Relaxed structures from a DFT study of a Si vacancy near the interface of SiO2 on Si0.75Ge0.25(001) strained to Si

They can include metastable forms and reference structures, such as a clean host or a free molecule. Learned potentials proposed many of the starting structures, and made any amorphous part.

A periodic cell (Ge40H12O138Si225, charge -2), relaxed in HSE06:
415
Lattice="10.8886 10.8886 0 -10.8886 10.8886 0 0.5327 0.1803 30.2467" pbc="T T T"
O -8.06 8.197 0.162
O 2.824 8.199 0.171
O -2.561 2.718 0.278
O -2.554 13.598 0.271
Si 1.666 7.108 0.62
Si -6.943 9.32 0.641
Si 3.947 9.319 0.646
Si 4.421 15.02 0.637
Si 1.672 17.991 0.609
Si -9.593 12.162 0.707
Si 1.292 12.166 0.725
Si -6.459 15.014 0.661
Si -3.418 7.377 0.789
Si -1.727 9.111 0.763
Si -3.629 12.453 0.776
Si 7.254 12.461 0.788
Si -3.416 18.271 0.783
Si -1.724 20.008 0.758
Si -1.447 3.784 0.867
Si -1.438 14.667 0.855
Si 2.831 5.423 1.859
Si 2.836 16.314 1.858
Si -2.563 5.524 2.002
Si -5.295 8.207 1.955
Si 0.105 8.208 1.988
Si 5.594 8.203 1.954
Si -8.062 10.921 1.981
Si 2.828 10.919 1.987
Si -2.558 16.411 1.987
Si 0.107 19.095 1.976
Si -2.583 10.852 2.107
Si 8.303 10.854 2.108
Si -5.196 13.651 2.069
Si 5.682 13.663 2.062
Si 0.061 2.6 2.178
Si 0.066 13.501 2.187
Si 1.518 4.063 3.315
Si -6.672 6.784 3.269
Si 4.215 6.781 3.269
Si -6.672 12.291 3.328
Si 4.217 12.295 3.326
Si 1.522 14.962 3.319
Si -3.89 4.149 3.413
Si -1.176 6.808 3.391
Si -9.408 9.549 3.353
Si 1.48 9.55 3.361
Si -4.02 9.553 3.415
Si 6.866 9.55 3.412
Si -3.881 15.035 3.408
Si -1.178 17.697 3.381
Si -1.262 12.173 3.524
Si 9.623 12.173 3.526
Si -8.01 8.171 4.666
Si -2.578 8.189 4.721
Si 2.881 8.169 4.669
Si -8.004 13.647 4.72
Si 2.884 13.647 4.717
Ge -5.344 16.34 4.749
Si -2.582 19.075 4.716
Si -2.573 2.755 4.788
Ge 0.159 5.405 4.759
Ge 0.132 10.823 4.848
Ge -5.371 10.915 4.788
Ge 5.518 10.916 4.785
Si -2.569 13.643 4.788
Ge 0.157 16.301 4.757
Ge 5.541 16.343 4.754
Ge 0.133 21.71 4.843
Ge 1.549 6.823 6.139
Si -6.722 9.504 6.137
Si 4.17 9.502 6.138
Ge 1.543 17.718 6.136
Si -1.212 4.058 6.175
Ge -3.932 6.843 6.152
Si -1.264 9.476 6.201
Ge -9.362 12.282 6.157
Ge -3.953 12.297 6.182
Ge 1.528 12.283 6.156
Ge 6.937 12.293 6.182
Si -1.212 14.95 6.172
Si -6.686 14.968 6.158
Si 4.199 14.967 6.156
Ge -3.934 17.727 6.152
Si -1.268 20.365 6.191
Si -2.57 5.425 7.518
Si 0.132 8.148 7.541
Si -5.339 8.199 7.527
Si 5.554 8.201 7.531
Si -8.033 10.868 7.533
Si 2.859 10.868 7.53
Si 8.301 10.878 7.549
Si 5.552 13.644 7.549
Si -2.566 16.316 7.52
Si 2.877 16.327 7.543
Si 0.118 19.039 7.533
Si 0.13 2.725 7.561
Si 2.887 5.443 7.553
Si -2.591 10.88 7.551
Si 0.133 13.617 7.554
Si -5.33 13.653 7.555
Si 1.524 4.064 8.893
Si -1.228 6.784 8.883
Si 4.222 6.834 8.912
Si -3.972 9.533 8.901
Si 1.507 9.502 8.89
Si 6.931 9.527 8.901
Si -6.697 12.271 8.865
Si -1.247 12.261 8.904
Si 4.193 12.263 8.868
Si 9.643 12.255 8.913
Si -3.921 14.976 8.897
Si 1.515 14.956 8.891
Si 6.962 14.967 8.886
Si -1.234 17.681 8.884
Si 4.209 17.722 8.897
Si 1.486 20.397 8.879
Si -2.596 8.147 10.219
Si -2.585 19.045 10.235
Ge 0.129 5.399 10.279
Si 2.89 8.209 10.296
Ge 0.109 10.848 10.269
Ge -5.366 10.916 10.279
Ge 5.535 10.908 10.271
Si -7.998 13.623 10.27
Si -2.566 13.644 10.288
Si 2.876 13.613 10.258
Si 8.294 13.624 10.285
Ge 0.126 16.296 10.273
Ge 5.576 16.321 10.269
Ge -5.275 16.354 10.294
Si 2.849 19.075 10.266
Ge 0.103 21.731 10.288
Si -1.287 9.463 11.627
Si -1.234 4.043 11.691
Ge -3.92 6.815 11.691
Ge 1.533 6.799 11.67
Si 4.233 9.546 11.722
Si -6.745 9.563 11.673
Ge -9.353 12.243 11.659
Ge 1.526 12.236 11.657
Ge -3.977 12.315 11.69
Ge 6.904 12.291 11.707
Si 4.214 14.95 11.662
Si -6.643 14.965 11.659
Si -1.239 14.975 11.709
Ge -3.883 17.723 11.741
Ge 1.504 17.7 11.681
Si -1.279 20.35 11.657
Si 0.142 2.683 13.031
Si 2.965 5.453 13.042
Si 0.046 8.098 13.002
Si -5.352 8.227 12.978
Si -2.658 10.811 12.968
Si 8.207 10.791 12.994
Si 0.148 13.598 13.012
Si 2.904 16.302 13.039
Si 0.015 18.95 13.043
Si -2.57 5.396 13.082
Si 5.682 8.298 13.098
Si -8.063 10.881 13.138
Si 2.853 10.882 13.103
Si -5.308 13.711 13.136
Si 5.505 13.655 13.133
Si -2.459 16.395 13.149
Si 9.617 12.125 14.245
Si -1.284 12.176 14.223
Si 1.565 4.063 14.307
Si 1.426 9.419 14.309
Si 4.237 17.771 14.343
Si 1.348 20.339 14.35
Si 4.319 6.907 14.362
Si -4.019 9.517 14.398
Si 1.542 14.929 14.375
Si -1.256 6.772 14.465
Si -6.668 12.304 14.46
Si 4.135 12.297 14.522
Si 6.949 14.982 14.475
Si -3.878 15.081 14.486
Si 7.114 9.447 14.606
Si -1.391 17.903 14.636
Si 10.525 10.439 15.631
Si -0.001 10.749 15.56
Si 8.306 13.444 15.649
Ge 0.186 5.346 15.749
Si 2.807 8.124 15.688
Si -2.515 13.544 15.666
Ge 0.155 16.337 15.674
Si 2.771 19.034 15.679
Si 2.998 2.923 15.794
Ge -5.142 5.727 15.802
Si -2.641 8.192 15.772
Ge 5.52 10.864 15.782
Ge 5.863 5.85 15.88
Ge -5.316 10.919 15.872
Si 2.993 13.846 15.904
O 1.034 11.773 16.3
Si 8.741 9.228 16.808
O 0.375 0.327 16.883
Si -0.863 3.529 16.86
Si -0.811 14.549 16.906
O 2.175 2.21 17.042
Si 4.202 4.585 17.002
Si -1.495 9.74 17.046
Si 4.186 15.466 17.041
Si 1.782 6.521 17.058
Si -6.939 9.599 17.054
Si 3.942 9.6 17.073
Si 7.195 11.932 17.087
Si -3.59 12.057 17.117
Si 1.776 17.405 17.051
Si 0.639 1.823 17.414
Si 0.779 12.925 17.412
O 2.298 13.508 17.412
Ge -3.976 7.156 17.473
Ge 7.093 7.426 17.504
O 8.139 10.661 17.509
O 2.976 5.525 17.583
O -2.532 10.894 17.607
O 3.011 16.468 17.61
H 2.976 10.514 17.743
H -7.861 10.531 17.755
O -1.119 19.601 18.065
H -1.262 3.965 18.211
O -5.953 14.757 18.266
O 5.021 14.827 18.29
H -1.297 14.902 18.253
O 1.071 7.165 18.377
O -0.914 8.936 18.358
O -4.08 12.9 18.432
O 6.811 12.851 18.398
O 1.039 18.043 18.353
Si -5.562 8.566 18.589
Si 5.324 8.582 18.625
O 0.283 12.163 18.756
O 0.438 1.726 19.007
Si 6.314 14.241 19.049
Si -0.379 18.501 18.974
O -3.358 4.437 19.129
Si -0.277 7.646 19.108
Si -4.632 14.288 19.057
O -3.465 15.409 19.094
O -1.32 6.396 19.162
O -1.322 17.187 19.19
Si -2.897 5.99 19.342
O -4.969 9.853 19.447
Si -2.934 16.943 19.357
O 5.843 9.895 19.495
O -6.136 7.543 19.751
O 4.699 7.565 19.776
Si 0.014 12.146 20.336
O 0.015 19.117 20.426
Si -0.032 1.364 20.479
O 0.146 8.135 20.594
O -5.138 14.016 20.558
O 5.821 13.952 20.551
O -1.57 12.083 20.726
O 9.242 12.127 20.721
O -3.152 6.305 20.935
Si -5.262 10.414 20.938
O -10.294 10.812 20.892
O 0.678 10.78 20.921
O 0.653 13.496 20.921
Si 5.555 10.433 20.986
O -6.257 11.677 21.012
O -3.141 17.193 20.976
O 4.546 11.688 21.062
O 3.24 13.922 21.222
O 3.168 2.918 21.266
O 0.508 2.575 21.374
Si -6.323 7.679 21.354
Si 4.538 7.684 21.379
Si -6.23 13.236 21.443
Si 4.679 13.253 21.439
Si 0.03 9.432 21.544
Si -0.072 20.339 21.454
O -3.862 10.898 21.563
O 6.946 10.952 21.608
O 1.552 15.874 21.661
O 3.046 18.153 21.713
O 1.568 4.932 21.807
O 3.027 7.242 21.753
O -5.965 9.207 21.771
O 4.873 9.214 21.819
O -1.551 9.698 21.801
O 9.247 9.728 21.77
Si -2.303 11.129 21.819
Si 8.515 11.166 21.814
Si 1.764 14.256 21.794
Si 1.776 3.317 22.004
O -5.351 6.703 22.192
O 5.529 6.715 22.203
Si -3.859 6.122 22.379
Si -3.872 17.017 22.399
Si 2.339 6.082 22.633
Si 2.319 16.982 22.551
O 0.681 20.002 22.839
O -3.908 4.571 22.857
O 0.765 9.158 22.948
O -3.927 15.461 22.871
O -5.707 13.443 22.967
O 5.187 13.457 22.966
O -2.138 11.79 23.278
O 8.724 11.818 23.275
O 1.537 13.716 23.297
O 3.457 16.153 23.348
O 3.508 5.286 23.416
O 1.75 2.817 23.532
O -3.136 6.965 23.565
O -3.166 17.854 23.602
O 1.372 6.741 23.741
O 1.345 17.625 23.66
Si -4.698 14.388 23.807
Si 6.192 14.404 23.804
H 1.982 14.142 24.033
Si 0.642 19.01 24.098
H 2.208 3.303 24.22
Si 0.669 8.124 24.176
O -0.86 7.809 24.514
O -0.862 18.675 24.515
O -3.682 13.432 24.617
O 7.194 13.456 24.641
Si -2.797 12.087 24.709
Si 8.092 12.115 24.716
Si 3.97 5.138 24.939
Si -2.294 7.243 24.917
O -5.535 15.214 24.924
O 5.33 15.251 24.883
Si 3.916 16.015 24.875
Si -2.3 18.132 24.934
O -3.709 10.812 25.162
O 7.196 10.835 25.189
O 1.383 19.68 25.354
O 1.37 8.755 25.469
O 4.057 17.469 25.546
O 2.784 4.267 25.629
O 4.131 6.59 25.599
O 2.743 15.114 25.551
O -2.131 5.847 25.737
O -1.575 12.352 25.735
O 9.331 12.388 25.719
O -2.144 16.736 25.758
O -2.966 8.369 25.881
O 7.945 8.385 25.9
O -5.472 8.85 25.974
O 5.441 8.874 26.014
H -8.029 10.676 26.135
Si -4.022 9.567 26.157
Si 6.895 9.586 26.18
H 2.878 10.657 26.16
O 0.762 2.738 26.435
O 0.757 13.589 26.399
Si -6.381 7.676 26.644
Si -8.765 9.497 26.6
Si 4.556 7.693 26.698
Si 2.154 9.489 26.67
Si 2.033 14.471 26.849
Si -0.74 2.273 26.867
Si 2.04 3.604 26.898
Si -0.741 13.139 26.863
O -1.547 3.643 27.218
Si -1.919 5.224 27.215
O -7.708 8.406 27.218
O -1.532 14.519 27.208
Si -1.912 16.1 27.225
O 3.223 8.407 27.277
O -7.768 13.536 27.617
O 3.123 13.531 27.575
O -3.975 10.199 27.655
O 6.945 10.211 27.681
O -5.597 15.076 27.681
O 5.301 15.056 27.654
O 1.035 20.858 27.706
O -5.545 6.851 27.774
O 5.396 6.873 27.826
O 1.089 9.984 27.785
O 1.621 15.679 27.825
O 1.628 4.812 27.871
O -0.71 6.052 27.936
O -0.702 16.928 27.941
O -3.302 5.424 28.02
O -5.512 12.365 27.995
O 5.368 12.354 27.996
O -0.558 12.084 28.086
O 10.32 12.092 28.08
O -3.284 16.28 28.052
Si -6.311 13.74 28.277
Si 4.571 13.733 28.257
Si 6.009 16.363 28.323
Si -4.859 16.364 28.36
Si -4.733 11.142 28.733
Si 6.158 11.144 28.744
Si 0.565 5.564 28.818
Si 0.127 10.79 28.802
Si 11.018 10.789 28.767
Si 0.582 16.43 28.802
O -0.964 9.762 29.428
O 9.935 9.775 29.427
O 1.366 6.764 29.541
O 1.395 17.622 29.525
H -3.158 7.31 29.602
O -5.781 10.218 29.551
O 5.11 10.212 29.554
H -3.159 18.211 29.595
O -3.662 11.838 29.712
O 7.215 11.853 29.726
O 4.411 14.048 29.836
O 0.001 4.497 29.876
O -6.455 14.037 29.859
O 0.024 15.361 29.864
O 5.781 16.268 29.93
H 2.397 2.429 30.024
O -9.878 11.266 30.028
H 2.389 13.285 30.002
O -5.088 16.263 29.964
O 0.951 11.272 30.097
